B2 CoGa in Pm-3m by HSE → computed band gap 0.0 eV
Mn3Si in Fm-3m, +1% biaxial strain in the (001) plane by GGA-PBEsol (remark: doubtful) → volumetric mass density 7.366 g/cm^3, avg. NN distance rNN 2.417 Å, minimum distance from Mn to its nearest neighbors 2.417 Å, longest center-to-vertex distance in the Mn coordination polyhedron 2.417 Å, strain perpendicular to the (001) plane -1.091 %; vs measured: unstrained Mn3Si (low temperature form, Fm-3m): density 6.71 g/cm³ (pycnometry)
LiMn3C (lithium manganese carbide) in Pm-3m by SevenNet-l3i5 (machine-learned potential) (remark: without LO-TO splitting) → highest optical phonon frequency at Γ 902 1/cm
C5H13N3O3 in P-1, -2% biaxial strain in the (001) plane by r2SCAN+D3(BJ) → longest center-to-vertex distance in the C coordination polyhedron 1.314 Å, strain perpendicular to the (001) plane 1.527 %